Task: estimate the DFT-r2SCAN result for BaPdAs2 in Cmcm.
Answer: ε2^inter(0.5 eV) 52, ε2^inter(0.75 eV) 33, ε2^inter(1 eV) 21, ε2^inter(1.25 eV) 15, ε2^inter(1.5 eV) 13 and ε2^inter(2 eV) 8.9

Task: estimate the r2SCAN+U result for TlCuAlF6 in C2.
Answer: magnitude of the spin contribution to the copper magnetic moment in the presence of SOC 0.81 Bohr magnetons and total spin magnetic moment with spin-orbit coupling 1.00 μB per formula unit

Task: estimate the r2SCAN+U result for VNbCa2O6 in P-1.
Answer: ∂Eg/∂p -14.9 meV/GPa, theoretical band gap volume deformation potential 2.62 eV, theoretical V(∂Eg^dir/∂V) 2.26 eV, d ln μ/d ln V of the magnetic moment μ 0.33 and modulus of hydrostatic compression 176 GPa

Task: estimate the r2SCAN+U result for CoO2H in R-3m.
Answer: ab-plane effective electron mass 1.4 m_0 and me*[001] 1.3 m_0